Compound; Space group; Case; Method; Surface energy per unit area [J m⁻²]
Hf2CuAl3; R-3m; (11-23) surface; r2SCAN+rVV10; 2.2
CrI3; P63/mcm; (11-20) surface; r2SCAN+U+rVV10; 0.1
Mg4Te3S; Pmm2; (100) surface; r2SCAN+rVV10; 0.5
triclinic ZnCu2SiTeSe3(10-1) surface; P1; -; r2SCAN+rVV10; 0.5